Simulation summary

cubic Y2O3, Al–Ge defect pair (AlY–GeY), charge +1, on the Y site with 6 O at 2.28 Å and the Y site with 6 O at 2.25 to 2.33 Å, atom: O with 1 Ge at 1.78 Å and 2 Y at 2.37 to 2.38 Å, 1.8 Å from the defect by r2SCAN → Bader charge of O (ground state) -1.36 e, change in the Bader charge of O (from the perfect crystal) 0.11 e
alpha-quartz GeO2, Si–Si defect pair (SiGe–SiGe), charge 0, atom: O with 2 Si at 1.62 to 1.63 Å, 1.6 Å from the defect by r2SCAN → Bader charge of O (ground state) -1.62 e, change in the Bader charge of O (from the perfect crystal) -0.36 e
beta-Ga2O3, S–Ga defect pair (S_O–Ga_i), charge +3, on the Ga site with 4 O at 1.84 to 1.87 Å and the O site with 3 Ga at 1.84 to 1.94 Å, atom: O with 4 Ga at 1.90 to 2.15 Å, 1.9 Å from the defect by r2SCAN → Bader charge of O (ground state) -1.30 e, change in the Bader charge of O (from the perfect crystal) 0.00 e
hydroxylated (-111) surface of monoclinic ZrO2 with 4.5 bridging OH groups per nm², surface O atom (bonded to 3 Zr, and to Ta of the adsorbate; 0.8 Å below the adsorbate-free surface's top heavy atom) beside the adsorbed product of the step O-H* + TaCl5 → O-TaCl4* + HCl, coverage 0.75 per nm² by r²SCAN on r²SCAN+rVV10 geometries (remark: the product may have lower forms) → Bader charge of O (ground state) -1.28 e, Bader charge of O (with the core hole, counting its charge) -0.81 e
sandwich of non-crystalline Al2O3 between TaN(001) slabs (oxygen content raised by 4.8 atoms per nm²), O atom (bonded to 2 Al at 1.72 to 1.74 Å and 1 La at 2.36 Å; bonded to the added La; 2.8 Å into the amorphous Al2O3 from the electrode's outer plane) at La on Ta's site (0.8 Å outside the electrode's outer plane) in a stack by r2SCAN (remark: one small model of the interface; the stack has a lower, rebuilt form; includes a wider rearrangement of the stack; atoms move off their sites) → Bader charge of O (ground state) -1.64 e, gain of electrons on the atom with a core hole (in the bands within about 1 eV of the Fermi level) 0.00
pristine (10-10)-oriented slab of wurtzite-phase ZnO, surface O atom (bonded to 2 Zn, and to W of the adsorbate; 0.3 Å above the adsorbate-free surface's top heavy atom) beside the adsorbed product of the step WF6 → WF5* + F*, coverage 0.75 per nm² by r²SCAN on r²SCAN+rVV10 geometries (remark: the product may have lower forms; less sure, as electrons probably drifted into a level that the hole pulls down) → Bader charge of O (with the core hole, counting its charge) -0.71 e
bare Pt(111), O atom (in C12H9Co2O6; bonded to C; O-C 1.17 Å; one of 4 alike) of reacted dicobalt hexacarbonyl tert-butylacetylene (split into C12H9Co2O6 (on Pt) and H (on Pt)), coverage 0.94 per nm² by r²SCAN on r²SCAN+rVV10 geometries (remark: other products may be lower) → Bader charge of O (ground state) -1.12 e, Bader charge of O (with the core hole, counting its charge) -0.73 e, adsorbate's gain of Bader electrons with the core hole (which overstates the charge transfer) 0.89, range of the initial-state O 1s shifts over the like atoms (highest less lowest) 0.15 eV
α-cristobalite SiO2(101) slab with single (Q3) silanols at a coverage of 4.9 nm⁻², O atom (in C4H9O2Sb; bonded to C and Sb; accepting an H bond from O; one of 2 alike) of the adsorbed product of the step O-Sb(OEt)2* + H → O-Sb(OEt)(OCHMe)* + H2 (earlier: Sb(OEt)3 binds at O-H and loses OEt as EtOH), coverage 0.61 per nm² by r²SCAN on r²SCAN+rVV10 geometries (remark: the product may have lower forms; less sure, as electrons probably drifted into a level that the hole pulls down) → Bader charge of O (with the core hole, counting its charge) -0.71 e, adsorbate's gain of Bader electrons with the core hole (which overstates the charge transfer) 0.14
bixbyite In2O3, Ti–Zn defect pair (TiIn–ZnIn), charge 0, on the In site with 6 O at 2.18 Å and the In site with 6 O at 2.13 to 2.23 Å by r2SCAN → Bader charge of O (one atom 3.0 Å from the defect's centre) -1.28 e, Bader charge of O (mean over 2 atoms 3.6 Å from the defect's centre) -1.29 e, Bader charge of O (one atom 3.7 Å from the defect's centre) -1.29 e, Bader charge of In (one atom 3.8 Å from the defect's centre) 1.94 e, Bader charge of O (one atom 4.3 Å from the defect's centre) -1.28 e, Bader charge of In (one atom 4.5 Å from the defect's centre) 1.93 e
aminated monoclinic HfO2(001), with 3.8 bridging NH2 and 3.8 bridging OH per nm², O atom (bonded to H and C; donating an H bond to N, donating an H bond to O) of intact adsorbed acetylacetone (enol), coverage 0.95 per nm² by r²SCAN on r²SCAN+rVV10 geometries (remark: the surface is metastable, as it has a lower form; at best metastable, as a reacted form is lower) → Bader charge of O (ground state) -1.24 e, Bader charge of O (with the core hole, counting its charge) -0.76 e, adsorbate's gain of Bader electrons with the core hole (which overstates the charge transfer) 0.12
corundum (Al2O3), Ca–Hf defect pair (CaAl–HfAl), charge -2, atom: O with 2 Al at 1.82 Å, 1 Ca at 2.08 Å and 1 Hf at 2.09 Å, 2.1 Å from the defect by r2SCAN → Bader charge of O (ground state) -1.53 e, change in the Bader charge of O (from the perfect crystal) 0.14 e
bare hexagonal La2O3(0001), surface O atom (bonded to 4 La; 1.1 Å below the adsorbate-free surface's top heavy atom) beside reacted SiHCl3 (split into Cl2HSi (on La and O) and Cl (on La)), coverage 0.83 per nm² by r²SCAN on r²SCAN+rVV10 geometries (remark: other products may be lower) → Bader charge of O (ground state) -1.35 e
4H-SiC [P63mc, No. 186], Ge–O defect pair (GeSi–OC), 4H polytype, charge +2, on the C site with 4 Si at 1.88 to 1.90 Å and the Si site with 4 C at 1.89 to 1.90 Å, atom: O with 3 Si at 1.94 Å and 1 Ge at 2.24 Å, part of the defect by r2SCAN → Bader charge of O (ground state) -1.61 e
HfZrO4 [Pc, No. 7], La–H defect pair (La_Zr–H_i), polar orthorhombic phase, Hf and Zr in alternate (001) planes, charge 0, atom: O with 1 Hf at 2.02 Å, 1 Zr at 2.07 Å and 1 La at 2.21 Å, 2.2 Å from the defect by r2SCAN → Bader charge of O (ground state) -1.31 e, change in the Bader charge of O (from the perfect crystal) 0.01 e
cubic Sc2O3 [Ia-3], interstitial H next to interstitial H, charge 0, atom: O with 4 Sc at 2.07 to 2.17 Å, 2.2 Å from the defect by r2SCAN → Bader charge of O (ground state) -1.37 e, change in the Bader charge of O (from the perfect crystal) 0.01 e
GaN(10-10) fully covered with Ga-NH2 and N-H groups (one NH2 per top Ga, one H per top N), O atom (in O2; bonded to O) of reacted O3 (split into H2NO (with NH2 from the slab, with no bond to the surface) and O2 (on Ga)), coverage 1.01 per nm² by r²SCAN on r²SCAN+rVV10 geometries (remark: other products may be lower; less sure, as electrons probably drifted into a level that the hole pulls down) → Bader charge of O (with the core hole, counting its charge) -0.16 e, adsorbate's gain of Bader electrons with the core hole (which overstates the charge transfer) 0.56
zircon-type HfSiO4, La–Ti defect pair (LaHf–TiHf), charge -1, atom: O with 1 Si at 1.62 Å, 1 Ti at 2.03 Å and 1 La at 2.34 Å, 2.0 Å from the defect by r2SCAN → Bader charge of O (ground state) -1.44 e, change in the Bader charge of O (from the perfect crystal) 0.04 e
2H-WSe2 [P63/mmc, No. 194], O–Ta defect pair (OSe–TaW), 2H polytype, at the measured lattice, charge -1, atom: O with 2 W at 2.07 Å and 1 Ta at 2.08 Å, part of the defect by r2SCAN → Bader charge of O (ground state) -1.14 e
bare Ru(0001), O atom (bonded to C and Hf, and to Ru of the surface; one of 3 alike) of intact adsorbed Hf(OEt)4, coverage 0.63 per nm² by r²SCAN on r²SCAN+rVV10 geometries → Bader charge of O (ground state) -1.18 e, Bader charge of O (with the core hole, counting its charge) -0.74 e, adsorbate's gain of Bader electrons with the core hole (which overstates the charge transfer) 0.54, range of the initial-state O 1s shifts over the like atoms (highest less lowest) 0.29 eV
hydroxyl-terminated MgO(111) with 13.1 bridging OH groups per square nanometer, surface O atom (bonded to 2 H and 3 Mg; donating an H bond to Cl, donating an H bond to O; 0.2 Å above the adsorbate-free surface's top heavy atom) beside intact adsorbed BCl3, coverage 1.09 per nm² by r²SCAN on r²SCAN+rVV10 geometries (remark: a bond of the surface opens) → Bader charge of O (ground state) -1.43 e, Bader charge of O (with the core hole, counting its charge) -0.90 e
TiTaN2 [I41/amd, No. 141], interstitial O atom (O_i), most stable site, O next to 2 Ti and 2 Ta and 4 N by r2SCAN (remark: the real crystal is probably full of vacancies, unlike this ideal one) → Bader charge of O -1.20 e, Bader volume of O 7.5 Å³
OH/H-terminated Ge(100)-(2×1) (one of each per dimer, all OH on the same side of the dimer row), surface O atom (bonded to Ge, and to Ga of the adsorbate; level with the adsorbate-free surface's top heavy atom) beside the adsorbed product of the step O-H* + GaMe3 → O-GaMe2* + CH4, coverage 0.78 per nm² by r²SCAN on r²SCAN+rVV10 geometries (remark: the product may have lower forms) → Bader charge of O (ground state) -1.25 e, Bader charge of O (with the core hole, counting its charge) -0.76 e